Simulation summary

cyclo-[CH(SiI3)CHCHCHCH] on Si-terminated Mo3Si(110) was studied in rev-vdW-DF2 (remark: this method missed its lab check), where its adsorption energy, with more negative values meaning stronger binding equals -2.36 eV and its ΔE_form (ref. HI(g), SiH4(g), CH4(g), H2(g)) equals 1.45 eV. Within DFT-r2SCAN, the hydrogen-decorated oxygen vacancy close to the a-Al2O3/bixbyite-In2O3(001) interface (in the bixbyite In2O3 region, d = 4.7 Å from interface 1) (remark: one site in one model; the passivant doesn't stay bonded at the defect; its depth differs with its charge; not checked against measurements) is found to have a passivation energy (negative if exothermic) referenced to molecular H2, for EF at mid-gap in bixbyite In2O3 of -0.66 eV. Within ωB97M-V//ωB97X-D3(BJ), the reaction CoCl(CO)3(g) → CoCl(CO)2(g) + CO(g) (remark: not checked against measurements; a ground state's spin is unsure) is found to have a bond strength (BDE, 0 K) of 0.81 eV. Within r²SCAN+rVV10, a free-standing (110) slab of polar orthorhombic (Pca21) ZrO2 with 8 cation layers (bulk spontaneous polarization along [001], 2×1 surface supercell, clean faces) (remark: not checked against measurements) is found to have a film-center polar displacement along the bulk polar direction divided by the bulk polar displacement of 96 %, an abs. IP polar displacement, cations vs. anions, film center of 0.278 angstrom and a magnitude of the out-of-plane cation–anion polar displacement at the film center of 0.000 angstrom. Within rev-vdW-DF2, substitutional H on the S site in freestanding 1T-PtS2 monolayer (remark: such values missed their lab check) is found to have a (+/0) charge transition level above the VBM of 0.55 eV, a (+/0) charge transition level below the CBM of 1.21 eV, an absolute (+1/0) transition level (vacuum level = 0) of -6.02 eV, a (0/-) charge transition level above the VBM of 1.57 eV, a (0/-) charge transition level below the CBM of 0.19 eV and an absolute (0/-1) transition level (vacuum level = 0) of -4.99 eV. Within DFT-r2SCAN, a single Si vacancy at the Si-terminated Ta2Si(211) surface (CuAl2 type) (lowest-energy displacement pattern found for the top atoms in the termination's own unit cell) (remark: not checked against measurements; this form of the face wouldn't be stable in equilibrium) is found to have a Vineyard attempt frequency along [-111] of 15 THz and a magnitude of the imaginary mode frequency at the saddle point for the hop along [-111] of 3.9 THz. Within DFT-HSE06, a Ga dangling bond (backed by three N) near the interface of SiO2 on the polar faces of Al0.25Ga0.75N (0.6 Å into the Al0.25Ga0.75N from interface 1, the metal face, (0001), of Al0.25Ga0.75N against SiO2, total charge +1, reaction: Ga-H + H on an anion → bare Ga + H2) (remark: one path at one site in one model; not checked against measurements) is found to have a saddle-point energy referenced to the lone neutral dangling bond, a free H2 molecule and a hole at the Al0.25Ga0.75N VBM of -2.97 eV and a FS energy vs. bare neutral DB, H2(g) and a hole at the Al0.25Ga0.75N VB edge of -3.09 eV. one He atom on substrate-free graphene with a hexagonal six-vacancy cluster and N_C substitutions at its 6 rim sites was studied in transition-state theory on HSE06-D3(BJ) on r²SCAN+rVV10 geometries (remark: not checked against measurements; rough, by a factor of ten or more; no tunnelling), where its log10 of the through-sheet barrier-crossing rate (s⁻¹ per pore, from the gas phase at 1 bar, 25 °C) equals 6.4 and its log10 of the through-sheet barrier-crossing rate (s⁻¹ per pore, from the gas phase at 1 bar, 400 °C) equals 7.1.